DFT results

With r2SCAN+SOC, we obtain for Lu2Ni3B6 in No. 65 a magnetocrystalline anisotropy coefficient of 0.073 MJ/m³ and a MCA energy of 0.051 meV per magnetic atom.
Calculations on amorphous 71.6TiO2·8.5Bi2O3·14.8SiO2·5.1Nb2O5 with DFT-r2SCAN (remark: a learned potential made the glass) yield a static relative permittivity of 26.709.
Calculations on Sr2IrPtSn4 in Amm2 with DFT-r2SCAN yield a main component Vzz of the EFG tensor at Ir of -9.47 ×10²¹ V/m², an asymmetry parameter of the electric field gradient at Ir of 0.23, an absolute value of eQV_zz/h at the iridium nucleus of 187 MHz, a frequency of the uppermost Ir NQR line of 94.3 MHz, a main component Vzz of the EFG tensor at Pt of -6.79 ×10²¹ V/m² and an asymmetry parameter of the electric field gradient at Pt of 0.32.
With r2SCAN+SOC, we obtain for Y3Rh9Sn3Si2 in No. 189 (remark: The undoped crystal's own electrons and holes change the coefficient by 10 μV/K or more up to 10²¹ per cm³ at 300 K, up to 10²¹ at 600 K and up to 10²¹ at 900 K, and the second set's often at heavier doping and lower temperature too. Those values, of which some even have their sign reversed, hang on the overlap, and on giving electrons and holes the same relaxation time. HSE06 gives these bands no gap) a Sa (undoped, 300 K) of -9 μV/K and a Sa (undoped, 600 K) of -15 μV/K.